Crystal; Symmetry; Functional; Remark; Average DOS within approximately ±0.4 eV of the Fermi level [states/eV per atom]
monoclinic NbTi3O8; No. 10; optB86b-vdW; doubtful; 0.322